Zn2SnO4 (P4122), with 6.25% of Zn replaced by Hf (1.5 × 10^21 cm^-3), ordered array of neutral impurities, 6 nearest-neighbor O, pure host's r2SCAN lattice, local symmetry 2, spin-orbit coupling neglected
functional: LAK on r2SCAN geometries
remark: the same calculation in HSE06 missed its lab check; another form is close in energy, and other methods may prefer it
optical effective mass along c (undoped host with as many electrons in rigid bands): 0.566 m_e
optical effective mass perpendicular to c (undoped host with as many electrons in rigid bands): 0.579 m_e

GaAlAs2 in the P-4m2 structure with 1.56% substitution of As by Se (3.4×10²⁰ cm⁻³), ordered alloy, periodic dopants in charge state q = 0, undoped lattice parameters from r2SCAN, w/o SOC
functional: LAK on r2SCAN geometries
remark: the same calculation in HSE06 missed its lab check
optical effective mass along c (undoped host with as many electrons in rigid bands): 0.362 m_e
optical effective mass perpendicular to c (undoped host with as many electrons in rigid bands): 0.290 m_e

γ-InSe (R3m) with Zn on 3.12% of the In sites (5.3×10²⁰ cm⁻³), bulk layered crystal, periodic array of neutral dopants, site beside 3 Se and 1 In (in its layer's lower half, along z), at the undoped r2SCAN+rVV10 lattice, site symmetry 3m, no spin-orbit coupling
functional: TASK on r2SCAN+rVV10 geometries
remark: the same calculation in HSE06 missed its lab check; another form is close in energy, and other methods may prefer it
optical effective mass along c (undoped host with as many holes in rigid bands): 0.273 m_e
optical effective mass perpendicular to c (undoped host with as many holes in rigid bands): 1.32 m_e

α-Ga2O3 (R-3c) with H on 1.04% of the O sites (6.5×10²⁰ cm⁻³), periodic array of neutral dopants, at the undoped r2SCAN lattice, no spin-orbit coupling
functional: LAK on r2SCAN geometries
remark: the same calculation in HSE06 missed its lab check
optical effective mass along c (undoped host with as many electrons in rigid bands): 0.389 m_e
optical effective mass perpendicular to c (undoped host with as many electrons in rigid bands): 0.371 m_e

InAlP2 in the P-4m2 structure with 6.25% substitution of In by Mg (6.8×10²⁰ cm⁻³), ordered alloy, periodic dopants in charge state q = 0, undoped lattice parameters from r2SCAN, w/o SOC
functional: LAK on r2SCAN geometries
remark: the same calculation in HSE06 missed its lab check
optical effective mass along c (undoped host with as many holes in rigid bands): 0.775 m_e
optical effective mass perpendicular to c (undoped host with as many holes in rigid bands): 0.668 m_e

2H-stacked MoS2 (P63/mmc) in which niobium substitutes for 3.12% of the molybdenum atoms (impurity density 5.8×10²⁰ cm⁻³), neutral dopants periodically arranged in the layered bulk, cell fixed to the undoped r2SCAN+rVV10 one, spin-orbit interaction omitted
functional: TASK on r2SCAN+rVV10 geometries
remark: the same calculation in HSE06 missed its lab check
optical effective mass along c (undoped host with as many holes in rigid bands): 1.05 m_e
optical effective mass perpendicular to c (undoped host with as many holes in rigid bands): 0.727 m_e

InAlP2(P-4m2):Te_P 3.12%, 6.8×10²⁰ cm⁻³, ordered alloy, periodic dopants in charge state q = 0, undoped lattice parameters from r2SCAN, w/o SOC
functional: HSE06 on r2SCAN geometries
remark: this method missed its lab check
optical effective mass along c (undoped host with as many electrons in rigid bands): 0.353 m_e
optical effective mass perpendicular to c (undoped host with as many electrons in rigid bands): 0.482 m_e

2H-stacked WSe2 (P63/mmc) in which bromine substitutes for 2.08% of the selenium atoms (impurity density 6.7×10²⁰ cm⁻³), neutral dopants periodically arranged in the layered bulk, cell fixed to the undoped r2SCAN+rVV10 one, spin-orbit interaction omitted
functional: TASK on r2SCAN+rVV10 geometries
remark: the same calculation in HSE06 missed its lab check
optical effective mass along c (undoped host with as many electrons in rigid bands): 0.722 m_e
optical effective mass perpendicular to c (undoped host with as many electrons in rigid bands): 0.514 m_e